{"compound": "K4CaMn3F12", "space_group": "Im-3m, cubic", "method": "r2SCAN+U shifted to the HSE06 gap", "refractive index n (λ → ∞)": 1.45, "optical dielectric constant": 2.11, "optical constant n at 589 nm": 1.46, "Abbe's number": 79, "direct absorption onset at α = 1 μm⁻¹ [eV]": 6.51, "computed absorption onset relative to the band gap [eV]": 1.58}
{"compound": "La3CuO2S3", "space_group": "Pnma, orthorhombic", "method": "r²SCAN", "E_f [eV/atom]": -2.69}
{"compound": "La2PtZn", "space_group": "Amm2, orthorhombic", "method": "r²SCAN", "average Bader volume of La [Å3]": 25.0, "average Bader volume of Pt [Å3]": 31.6, "average Bader volume of Zn [Å3]": 23.8}
{"compound": "MgZr6Sb2", "space_group": "P-62m", "method": "r²SCAN", "unscreened free-electron (Drude) plasma energy [eV]": 2.49, "lowest bare plasma energy over all polarisations [eV]": 1.88, "lowest plasmon excitation energy [eV]": 16.09, "solar absorptance α_s (opaque) [%]": 46, "daylight transmittance of a 10 nm film [%]": 26, "width of the energy range where the principal components of Re ε differ in sign [eV]": 0.00}
{"compound": "FeRh3Al4", "space_group": "P4/mmm, tetragonal", "method": "r²SCAN", "avg. Bader charge (Fe) [e]": -1.59, "avg. Bader charge (Rh) [e]": -2.11, "avg. Bader charge (Al) [e]": 1.98}
{"compound": "Nb2V3Fe", "space_group": "P63/mmc, hexagonal", "method": "r²SCAN", "density of states at the Fermi energy [per eV per atom]": 0.74}
{"compound": "K6GaP5", "space_group": "Pmmn, orthorhombic", "method": "r2SCAN+rVV10", "m*_h,a [m0]": 0.55, "hole effective mass along b [m0]": 2.7}
{"compound": "Na3LaS3", "space_group": "R-3, rhombohedral", "method": "r2SCAN+rVV10", "d_NN(Na–S) [angstrom]": 2.71, "d_NN(La–S) [angstrom]": 2.89}
{"compound": "Sc6As3Se2S", "space_group": "C2/m, monoclinic", "method": "r²SCAN", "elastic constant C11 [GPa]": 195, "elastic constant C12 [GPa]": 35.1, "elastic constant C13 [GPa]": 37.6, "elastic constant C22 [GPa]": 169, "elastic constant C23 [GPa]": 69.9, "elastic constant C33 [GPa]": 163}
{"compound": "MnPd4Cu2Te", "space_group": "R-3m, rhombohedral", "method": "r²SCAN", "computed E_g^SOC [eV]": 0.00}
{"compound": "CaCo2Si2", "space_group": "I4/mmm, tetragonal", "method": "r²SCAN", "density of states at the Fermi energy [per eV per atom]": 0.32}
{"compound": "MgPd5As2", "space_group": "C2/m, monoclinic", "method": "r²SCAN", "volume-specific absorption cross-section σ_abs/V of a small sphere in H₂O (400–700 nm) [μm²/μm³]": 20, "volume-specific absorption cross-section σ_abs/V of a small sphere in H₂O (700–1350 nm) [μm²/μm³]": 5.3}